First-principles data

monoclinic gallia, hafnium dopant on a gallium site next to a missing gallium atom, Ga sites with 4 O ligands, mean bond length 1.84 Å, and 4 O ligands, mean bond length 1.84 Å, net spin moment 2 μB when the charge is +2 and 1 μB when it is +1 / HISS (remark: one charge is never the lowest (negative U); the pair isn't bound at some charges; such values missed their lab check) / relaxation energy (charge +2, from the geometry of charge +1): 1.72 eV / relaxation energy (charge +1, from the geometry of charge +2): 2.75 eV
the aqueous cleavage of the Si-O bond of Si(OSiH3)F2-OSiH3 (a cluster model of SiO2) by water, 2 further explicit waters, in pure water, associative path / PBE0-D3(BJ)/SMD//B3LYP-D4 (remark: this method missed its lab check) / Gibbs energy of the reactant complex relative to the separated reactants (25 °C): 31.5 kJ/mol / Gibbs energy of the first transition state relative to the separated reactants (Si-O forms, 25 °C): 45.9 kJ/mol / Gibbs energy of the first intermediate relative to the separated reactants (adduct, 25 °C): 26.9 kJ/mol / Gibbs energy of the second transition state relative to the separated reactants (H transfer, 25 °C): 58.1 kJ/mol / Gibbs energy of the second intermediate relative to the separated reactants (adduct, 25 °C): 37.5 kJ/mol / Gibbs energy of the third intermediate relative to the separated reactants (adduct, 25 °C): 45.6 kJ/mol
non-crystalline In–Ga–Zn oxide with [In]:[Ga]:[Zn] = 2:1:3, Ga atom (neighbours O at 1.85, 1.86 and 1.90 Å; H at 1.57 Å; nearest metal Zn at 3.03 Å; 1.57 Å from the defect) at an O vacancy holding one H (charge +1; as H on metal; the missing O was bonded to 1 Ga and 2 Zn; nearest metals Ga at 1.8 Å, Zn at 1.9 Å, Zn at 2.1 Å, Zn at 2.9 Å and Ga at 3.3 Å) / LAK ΔSCF on r2SCAN geometries (remark: not checked against measurements; a learned potential made the glass; without the cell's charged background, about 0.2 eV higher per unit of positive charge) / core-level Ga 2p binding-energy shift (relative to its element's mean in the defect-free film): 0.27 eV
hafnium zirconate [Pc], fluorine dopant on an oxygen site next to a silicon dopant on a hafnium site, polar orthorhombic phase, Hf and Zr in alternate (001) planes, charge -1, at a 4-fold site of O, C1 symmetry, atom: the defect's F, with 1 Hf, 2 Zr and 3 O as neighbours / DFT (r2SCAN) / single-atom (Einstein) wavenumber (stiffest axis, with all other atoms held): 498 cm-1 / single-atom (Einstein) wavenumber (middle axis, with all other atoms held): 330 cm-1 / single-atom (Einstein) wavenumber (softest axis, with all other atoms held): 231 cm-1